| formula | case | theory | remark | result |
|---|---|---|---|---|
| Ir_2 on F-terminated TiN(111), F filling every site of the next N layer | lowest-energy structure found, surface reactions included | RPBE | the same calculation in r2SCAN+rVV10 missed its lab check; it reacts with the surface, and a lower structure may well be missing; an idealized termination | −E_form per atom of the adsorbed cluster, relative to isolated adatoms (positive = stable) 0.14 eV; energy per atom relative to the bulk metal 2.32 eV; average energy per atom needed to remove all atoms of the cluster from the surface to vacuum as free atoms 4.21 eV |
| Ir_4/CH3–Si(111) (one CH3 on each top-layer Si atom) | lowest-lying isomer found, unreacted with the support | HSE06+D3(BJ)//r2SCAN+rVV10 | the same calculation in r2SCAN+rVV10 missed its lab check; may include a change of the surface itself; an atom lies within the surface; includes the cost of raising sunken adatoms to the surface; rests on an intact structure that is metastable against reacting with the surface | −E_form per atom of the adsorbed cluster, relative to isolated adatoms (positive = stable) -0.30 eV |
| Cu_3/SiO2(101) (α-cristobalite, 2.4 OSiMe3 nm⁻², 2.4 OH nm⁻²) | lowest-lying isomer found, unreacted with the support | r2SCAN+rVV10 | this method missed its lab check; an atom lies within the surface; may include a change of the surface itself | −E_form per atom of the adsorbed cluster, relative to isolated adatoms (positive = stable) 1.23 eV; detachment energy of one atom to an isolated adatom 1.15 eV |
| Au_2 cluster supported on a WSe2 monolayer | lowest-lying isomer found, unreacted with the support | GGA-PBEsol | the same calculation in r2SCAN+rVV10 missed its lab check | −E_form per atom of the adsorbed cluster, relative to isolated adatoms (positive = stable) 0.94 eV; detachment energy of one atom to an isolated adatom 1.88 eV; energy per atom relative to the bulk metal 1.78 eV; average energy per atom needed to remove all atoms of the cluster from the surface to vacuum as free atoms 1.95 eV |
| a 4-atom Pt cluster on Ru(0001) | lowest form found, unreacted with the surface | r2SCAN+rVV10 | this method missed its lab check; a larger cell may hold a lower, longer shape | −E_form per atom of the adsorbed cluster, relative to isolated adatoms (positive = stable) 0.28 eV; detachment energy of one atom to an isolated adatom 0.26 eV; energy per atom relative to the bulk metal 0.25 eV; average energy per atom needed to remove all atoms of the cluster from the surface to vacuum as free atoms 5.86 eV; energy required to break up into separate 2- and 2-atom clusters on the surface 0.62 eV |
| Ir_6 cluster adsorbed on a freestanding MoS2 monolayer with a top-side S vacancy concentration of 1/16 | lowest-lying isomer found, unreacted with the support | r2SCAN+rVV10 | this method missed its lab check; each separated part has a vacancy of its own | −E_form per atom of the adsorbed cluster, relative to isolated adatoms (positive = stable) -0.21 eV; energy required to break up into separate 4- and 2-atom clusters on the surface -0.51 eV; energy required to break up into separate 3- and 3-atom clusters on the surface -0.54 eV |
| 2-atom tungsten nucleus on the clean InP(110) surface | lowest-energy structure found, surface reactions included | r2SCAN+rVV10 | this method missed its lab check; an atom lies within the surface; it reacts with the surface, and a lower structure may well be missing | −E_form per atom of the adsorbed cluster, relative to isolated adatoms (positive = stable) 0.31 eV; energy per atom relative to the bulk metal 2.76 eV; average energy per atom needed to remove all atoms of the cluster from the surface to vacuum as free atoms 5.60 eV |